According to DFT (PBE), Al₂Ga₂CO₄ (Cc, no. 9) (remark: doubtful: it includes the strain energy of another functional's geometry) has an energy of mixing from Al4CO4 and Ga4CO4 in the Cmc21 structure of -12.23 meV/atom.

At the DFT (PBEsol) level, Al5Ga3C2O8 (P1) shows an energy of mixing from Al4CO4 and Ga4CO4 in the Cmc21 structure of 2.102 meV/atom.